First-principles data

* cadmium diphosphide (R3m, #160): optPBE-vdW formation energy 0.06 eV per atom
* IrCu2Al4 (Cmmm, #65), pressurized to 6 GPa: PET-OMAD-S (machine-learned potential) volume 13.7 Å³ per atom
* Fe2Co3PtNi2 (Cmmm, #65): PET-OMat-S (machine-learned potential) lowest optical phonon at the zone centre (negative if imaginary) 113.1 cm⁻¹
* GST124, freestanding sheet, uniaxially strained by +2% along a shortest lattice vector: MACE-MPA-0 (machine-learned potential) energy relative to the unstrained cell 1.596 meV/atom, uniaxial stress, positive in tension 1.101 N/m
* IrNi2Ge4 (R-3m, #166): r2SCAN volume 15.1 Å³ per atom
* C6H5ClN2O2 (Pc): LDA computed band gap 1.34 eV
* TeO2 (C2/c), +3% shear strain between [100] and [010]: LDA computed band gap 2.41 eV; vs measured: unstrained TeO2 (amorphous): optical gap 3.44 eV
* TiVSn2S8 (P-3m1, #164): HLE17 density of states within about 0.4 eV of the Fermi level 0.291 states/eV per atom, spin polarisation near the Fermi level 76.60 %, largest spin moment on one atom 2.054 μB